Calculated properties

GGA-PBEsol run on Cu2ZnHfS4 (space group I-4), uniaxial [110] strain of +1% (remark: doubtful) finished: harmonic average of the effective mass of holes over crystal directions = 0.771 m_e
DFT-LDA run on Cd6STe5 (space group P-4m2) finished: harmonic average of the effective mass of holes over crystal directions = 0.113 m_e
DFT-LDA run on BaCaZr2O6 (space group I-42m) finished: harmonic average of the effective mass of holes over crystal directions = 1.226 m_e
r2SCAN meta-GGA run on Sc2GeHfO7 (space group Cm) finished: harmonic average of the effective mass of holes over crystal directions = 3.230 m_e
mBJ run on Pb2OF5 (space group C2/m) finished: harmonic average of the effective mass of holes over crystal directions = 1.601 m_e
GGA-PBE run on Ga6AlInP8 (space group Pm) finished: harmonic average of the effective mass of holes over crystal directions = 0.223 m_e
DFT-LDA run on W4S5Se3 (space group Pm) finished: harmonic average of the effective mass of holes over crystal directions = 0.761 m_e
GGA-PBEsol run on Ga5AlAs6 (space group P3m1) finished: harmonic average of the effective mass of holes over crystal directions = 0.105 m_e
GGA-PBEsol run on AgLuS2 (space group R-3m) finished: harmonic average of the effective mass of holes over crystal directions = 0.312 m_e, VRH shear modulus G = 17.19 GPa, Young's modulus (Voigt–Reuss–Hill average) = 48.14 GPa, C11 = 144.6 GPa, C12 = 61.30 GPa
r2SCAN meta-GGA run on InGa3Al2P6 (space group Pm), uniaxial [010] strain of +1.5%, laterally clamped finished: harmonic average of the effective mass of holes over crystal directions = 0.272 m_e
GGA-PBE run on Sn3GeSi2N8 (space group Pm), uniaxial [010] strain of +1.5%, laterally clamped (remark: doubtful) finished: harmonic average of the effective mass of holes over crystal directions = 1.719 m_e
GGA-PBEsol run on LuYAl2O6 (space group P4/mmm) finished: harmonic average of the effective mass of holes over crystal directions = 0.730 m_e